Computed values

CoTh5Sb3(0001) surface (P6_3/mcm) by r2SCAN+rVV10 -> specific surface energy 1.32 J/m2
NiSi3P4 (I-42m) by HSE06 -> HSE06 maximum zone-center phonon frequency without the non-analytical term correction 524 cm^-1, IR intensity of the strongest mode (HSE06) 939 km/mol per formula unit, total IR intensity per unit volume (HSE06) 17.68 km/mol per Å³, HSE06 intensity of the strongest IR band as a share of the total IR intensity 39 %, wavenumber of the most intense infrared band calculated with HSE06 517 cm^-1
Na2PdS2 (Cmc21) by HSE06+D3 -> total magnetic moment per atom 0.00 Bohr magnetons per atom
AlCr8Ta3(11-20) surface (P3m1), no spin by r2SCAN -> specific surface energy 3.31 J/m2